First-principles data

Calculations on YPdP (space group No. 216) with TPSS yield a conduction-band effective mass of 0.43 m_0.